First-principles data

We ran r2SCAN+rVV10 on the band of the Ir-C stretch of CH3 bonded to Ir (one mode per cell) at the reacting site after the step GaMe3 → GaMe2* + Me* on bare Ir(111) surface (supercell cross-section 1.0 nm²) (remark: the product may have lower forms) and found that its average bond length for the stretching mode is 2.121 Å and its longitudinal Cartesian force constant between the bonded atoms is 7.8 eV/Å².

We ran DFT (r2SCAN) on an O atom (bonded to 3 In and 1 Zn; 3.63 Å from the defect) at an O vacancy holding two H (charge +2; as one H on metal and a hydroxyl; the missing O was bonded to 2 In and 1 Ga; nearest metals Ga at 1.8 Å, In at 2.0 Å, In at 2.3 Å, In at 3.2 Å and In at 3.5 Å) in a-In–Ga–Zn–O with cation ratio In:Ga:Zn = 10:1:1 (remark: not checked against measurements; a learned potential made the glass; without the cell's charged background, about 0.2 eV higher per unit of positive charge; with the core hole its sign may differ) and found that its O 1s BE shift (initial state only) vs. mean O BE of the defect-free film is -0.19 eV and its initial-state O 1s core-level binding energy shift relative to the same atom in the defect-free structure is 0.06 eV.

When the aqueous cleavage of the Si-O bond of Si(OH)F2-OSiH3 (a cluster model of SiO2) by water (6 further explicit waters, in pure water, associative path) is calculated with r2SCAN-D4/SMD//B3LYP-D4 (remark: this method missed its lab check), the relative Gibbs energy of the post-reaction complex (25 °C, separated reactants as zero) is 7.7 kJ mol⁻¹.

When the etch step (*O)SnF3 + HF(g) + H2O(g) → *OH + H2O(g) + SnF4(g) (HF breaking the last Sn-O back bond, with H2O as the proton's relay; once the site has reacted with 2 HF; Sn in place of the reacting Si atom; the site also has a dative bond to *OH) on single-silanol-terminated (101) surface of α-cristobalite SiO2 with a hydroxyl density of 4.9 nm⁻² (supercell cross-section 1.63 nm²) is calculated with RPBE//r2SCAN+rVV10 (remark: r2SCAN+rVV10 missed its lab check on barriers; a barrierless path may exist; a higher saddle may lie on the way; a proton is already shared or passed in the adsorbed state; the saddle covers only a later part of the step), the intrinsic activation barrier (referenced to the adsorbed reactants) is 1.61 eV.